monoclinic Mg2 O8 Si1 Sn1 Zn2 (C2/m) by DFT (r2SCAN) -> mixing enthalpy with respect to Imma MgZnSnO4 and Imma MgZnSiO4 25.40 meV/atom